According to DD-r2SCAN, the Rh_Ga defect in gallium(III) nitride (spin state with total moment 0 μB for defect charge +2 and 1 μB for defect charge +1) (remark: such values missed their lab check) has a free-to-bound emission linewidth at 0 K (electron capture in charge state +2) of 0.43 eV. At the HSE06 hybrid DFT level, the Pt_i defect in 4H-carborundum (spin state with total moment 1 μB for defect charge -1 and 0 μB for defect charge -2) (remark: such values missed their lab check) shows an emission bandwidth at 0 K for hole capture by a center of charge -2 of 0.40 eV. At the r2SCAN meta-GGA level, the Hf_i defect in m-hafnium dioxide (spin state with total moment 0 μB for defect charge 0 and 1 μB for defect charge -1) (remark: one vibration describes it poorly; the host also self-traps holes; such values missed their lab check) shows an emission bandwidth at 0 K for hole capture by a center of charge -1 of 0.38 eV. According to DD-r2SCAN, the C_i–As_Si center in elemental silicon (total spin moment of 0 μB in the +1 charge state and 1 μB in the 0 charge state, with a metastable structure in the 0 charge state) (remark: such values missed their lab check) has a free-to-bound emission linewidth at 0 K (electron capture in charge state +1) of 0.04 eV and an emission bandwidth at 0 K for hole capture by a center of charge 0 of 0.15 eV. At the HISS level, Hf on Si's site in beta-Si3N4 (space group P63/m) (net spin 0 μB at charge 0 and 1 μB at charge -1) (remark: such values missed their lab check) shows an emission bandwidth at 0 K for hole capture by a center of charge -1 of 0.60 eV. According to r2SCAN meta-GGA, F on O's site in alpha-quartz SiO2 (space group P3221) (net spin 1 μB at charge 0 and 0 μB at charge -1, in a metastable form at charge -1) (remark: one charge is never the lowest (negative U); such values missed their lab check) has an emission bandwidth at 0 K for hole capture by a center of charge -1 of 0.68 eV. According to DD-r2SCAN, the Ir_Al defect in α-aluminium oxide (spin state with total moment 3 μB for defect charge +3 and 2 μB for defect charge +2) (remark: such values missed their lab check) has a free-to-bound emission linewidth at 0 K (electron capture in charge state +3) of 0.69 eV.